We ran r2SCAN+SOC on ZnSiBi<sub>2</sub> (I-42d, tetragonal) and found that its formation energy is 0.23 eV atom⁻¹.